Formula & Symmetry & Theory & Remark & Volume per atom [Å³ per atom] \\
\hline
cubic Nb6ReAl intermetallic & Pm-3, #200 & r2SCAN meta-GGA & - & 17.3 \\
orthorhombic barium indium bismuth antimonide (Ba2In6BiSb) & Amm2, #38 & PET-OMat-S (machine-learned potential) & doubtful: it relaxed to a cell whose proportions differ from the given one's by over 8% & 34.2 \\